formula  symmetry  case  functional  remark  result
SrMg2N2  P-3m1, No. 164  -2.4% biaxial strain in the (0001) plane  DFT (PBE)  -  total (electronic + ionic) dielectric constant 19.4
InGaAl4N6  Cm, No. 8  -  SevenNet-l3i5 (machine-learned potential)  -  ΘD (elastic) 670.1 K
AuBiSn2  P-3m1  -  PET-MAD-S 1.6 (machine-learned potential)  without LO-TO splitting  ω_max(Γ) 130 cm⁻¹
GeSiO4  P321, No. 150  -  DFT (PBE)  -  V/N 17.2 Å³/atom
CdZn5S6  P3m1, No. 156  +3% biaxial strain in the (0001) plane  PBE+D3  -  calculated band gap Eg 1.76 eV
Al4PAs2Sb  Pmm2, No. 25  -  GFN1-xTB (tight binding)  -  lowest zone-center optical phonon frequency (negative if imaginary) -30.14 cm⁻¹
fcc indium  -  -  DFT (LDA)  -  electronic density of states near the Fermi level (within about 0.2 eV) 0.435 states/eV per atom; mean Fermi velocity ⟨vF⟩ 14.90 10⁵ m/s; C11 46.86 GPa; C12 48.90 GPa; C44 9.51 GPa
LuTb4Co2As  I4/mcm  -  DFT (PBE)  -  formation enthalpy -0.48 eV atom⁻¹